With MACE-MPA-0 (machine-learned potential), we obtain for Pt4Ni4Ga (I4/mmm) a volume per atom of 13 A^3/atom.